Calculated properties

1. tetragonal YPt6Zn (P4/mmm): DFT-r2SCAN reflectance (450 nm) 65 %, reflectance (550 nm) 57 %, reflectance (633 nm) 51 %, reflectance (650 nm) 51 %